Simulation summary

crystal & case & functional & Al–I distance (bond formed in the reaction) [Å] & MBO of the Al–I bond that forms in the reaction \\
\hline
intermediate species in the vapor-phase ligand exchange of CuI with Al(CH$_{3}$)$_{2}$Cl producing CuCl and Al(CH$_{3}$)$_{2}$I & total spin 0, having both the existing and the new bonds & ωB97X-D3(BJ) & 2.76 & 0.47 \\